Simulation summary

compound	system	method	remark	result
the aqueous cleavage of the B-F bond of [B(OH)F2-F]⁻ by water (helped by HF)	3 further explicit waters, etchant at 1 mol/L, dissociative path	PBE0-D3(BJ)/SMD//B3LYP-D4	this method missed its lab check; the change with temperature is unreliable; rough, as its top isn't a saddle	log10 of the reaction rate per bond in 1/s from the Eyring equation at 80 °C with 1 M etchant -0.6
aqueous Si–N bond cleavage in SiF3-NHSiH3 (Si3N4 cluster model) by H2O with the assistance of HF	extra explicit waters: 3, etchant: 1 M, mechanism: associative	LC-ωPBE-D3(BJ)/SMD//B3LYP-D4	this method missed its lab check; the change with temperature is unreliable; another path, with a much lower barrier, may be taken instead; rough, as its top isn't a saddle; ωB97M-V's Si-N barriers are far below those from measured etch rates	log10 of the reaction rate per bond in 1/s from the Eyring equation at 80 °C with 1 M etchant 6.9
the aqueous cleavage of the Zr-O bond of ZrF3-OZr(OH)3 (a cluster model of ZrO2) by HF with H3O⁺	3 further explicit waters, etchant at 1 mol/L, its parts already together, a path on which the metal first binds the new group	LC-ωPBE-D3(BJ)/SMD//B3LYP-D4	this method missed its lab check; the change with temperature is unreliable; the metal has fewer neighbors than in many solids, so may react far more easily than its film; the metal may hold too few waters; ωB97M-V's barriers on metals are below measured ones; forms with a further bridge, which can be much lower, were left out	log10 of the Eyring rate constant per bond (s⁻¹) at 80 °C and 1 M preassociated etchant 4.2
oxidation of the Si–Ge bond in Si(GeH3)(OH)2-GeH3 (a cluster model of SiGe) by aqueous H2O2 in the presence of H3O⁺	+3 explicit H2O, [preassociated etchant] = 1 M, stepwise oxidation	PBE0-D3(BJ)/SMD//B3LYP-D4	this method missed its lab check; the change with temperature is unreliable; ωB97M-V's barriers for Ge and SiGe are far above those from measured etch rates	log10 of the Eyring rate constant per bond (s⁻¹) at 80 °C and 1 M preassociated etchant 1.8
SiH2(SiH3)-F + OH⁻ (Si-F cleavage in water, cluster model of halogen-etched Si)	extra explicit waters: 3, etchant: 1 M, mechanism: associative	PBE0-D3(BJ)/SMD//B3LYP-D4	this method missed its lab check; the change with temperature is unreliable; rough, as its top isn't a saddle	log10 of the reaction rate per bond in 1/s from the Eyring equation at 80 °C with 1 M etchant 6.4
the aqueous cleavage of the Si-O bond of Si(OH)3-OSiH3 (a cluster model of SiO2) by HF	6 further explicit waters, etchant at 1 mol/L, associative path	r²SCAN-D4/SMD//B3LYP-D4	this method missed its lab check; the change with temperature is unreliable	log10 of the reaction rate per bond in 1/s from the Eyring equation at 80 °C with 1 M etchant 4.0
cleavage by aqueous H3PO4 of the Si-O bond of the Si(OH)2-O unit in cyclic Si(OH)2O(SiH2O)2 (a model cluster for strained SiO2)	extra explicit waters: 3, etchant: 1 M, mechanism: associative	PBE0-D3(BJ)/SMD//B3LYP-D4	this method missed its lab check; the change with temperature is unreliable	log10 of the reaction rate per bond in 1/s from the Eyring equation at 80 °C with 1 M etchant 0.8; log10 of the reaction rate per bond in 1/s from the Eyring equation at 160 °C with 1 M etchant 0.9
HF-induced Si–N scission of Si(OSiH3)2(NH2)-NHSiH3 (SiON cluster model) in water	extra explicit waters: 3, etchant: 1 M, mechanism: associative	PBE0-D3(BJ)/SMD//B3LYP-D4	this method missed its lab check; the change with temperature is unreliable; probably overstates the barrier, as another protonated group would leave first; ωB97M-V's Si-N barriers are far below those from measured etch rates	log10 of the reaction rate per bond in 1/s from the Eyring equation at 80 °C with 1 M etchant 5.6
aqueous cleavage of the Ge-O bond of Ge(GeH3)3-OH (a cluster model of germanium) by HF with H3O⁺	extra explicit H2O: 3, etchant: 1 mol/L, preassociated, mechanism: associative	PBE0-D3(BJ)/SMD//B3LYP-D4	this method missed its lab check; the change with temperature is unreliable	log10 of the Eyring rate constant per bond (s⁻¹) at 80 °C and 1 M preassociated etchant 8.4
the aqueous cleavage of the Si-O bond of Si(CH3)3-OSi(OH)3 (a cluster model of a silylated oxide or low-k film) by water (helped by NH3)	3 further explicit waters, etchant at 1 mol/L, direct path with no adduct	ωB97M-V/C-PCM//B3LYP-D4	this method missed its lab check; the change with temperature is unreliable	log10 of the reaction rate per bond in 1/s from the Eyring equation at 80 °C with 1 M etchant -3.7
aqueous-phase hydrolysis of the Si-N linkage by H3O⁺ in the Si(OH)3-NHSi(CH3)3 cluster representing SiCN	extra explicit waters: 3, etchant: 1 M, mechanism: associative	LC-ωPBE-D3(BJ)/SMD//B3LYP-D4	this method missed its lab check; the change with temperature is unreliable; ωB97M-V's Si-N barriers are far below those from measured etch rates	log10 of the reaction rate per bond in 1/s from the Eyring equation at 80 °C with 1 M etchant 4.9; log10 of the reaction rate per bond in 1/s from the Eyring equation at 160 °C with 1 M etchant 4.4
GeCl2(OH)–OGeH3 + H2O (aqueous Ge–O cleavage, GeO2 cluster model)	pure water, 3 explicit water molecules added, via the associative pathway	r²SCAN-D4/SMD//B3LYP-D4	this method missed its lab check; the change with temperature is unreliable	log10 of the Eyring rate constant per bond (s⁻¹) in pure water at 80 °C 7.4; log10 of the Eyring rate constant per bond (s⁻¹) in pure water at 160 °C 6.9
aqueous hydrolysis of the silicon model compound SiH(SiH3)(OH)-SiH3 at the Si-Si bond	pure water, 3 explicit water molecules added, via the associative pathway	PBE0-D3(BJ)/SMD//B3LYP-D4	this method missed its lab check; the change with temperature is unreliable	log10 of the Eyring rate constant per bond (s⁻¹) in pure water at 80 °C -3.4; log10 of the Eyring rate constant per bond (s⁻¹) in pure water at 160 °C -1.9
the aqueous oxidation of the Si-H bond of Si(SiH3)(CH3)(OH)-H (a cluster model of silicon with carbon) by H2O2	3 further explicit waters, etchant at 1 mol/L, multistep oxidation	DLPNO-CCSD(T)/CBS//B3LYP-D4 plus ωB97M-V/SMD solvation	this method missed its lab check; the change with temperature is unreliable	log10 of the reaction rate per bond in 1/s from the Eyring equation at 80 °C with 1 M etchant -7.4
attack of aqueous HF on Ge(SiH3)F2–H (molecular model of SiGe) with Ge–H bond rupture	extra explicit waters: 3, etchant: 1 M, mechanism: associative	r²SCAN-D4/SMD//B3LYP-D4	this method missed its lab check; the change with temperature is unreliable; ωB97M-V's barriers for Ge and SiGe are far above those from measured etch rates	log10 of the reaction rate per bond in 1/s from the Eyring equation at 80 °C with 1 M etchant -2.3
HF2⁻ pathway for Si–N cleavage of the SiO_xN_y model cluster Si(NHSiH3)(OSiH3)(OH)-NHSiH3 in water	extra explicit waters: 3, etchant: 1 M, mechanism: associative	PBE0-D3(BJ)/SMD//B3LYP-D4	this method missed its lab check; the change with temperature is unreliable; ωB97M-V's Si-N barriers are far below those from measured etch rates	log10 of the reaction rate per bond in 1/s from the Eyring equation at 80 °C with 1 M etchant 3.8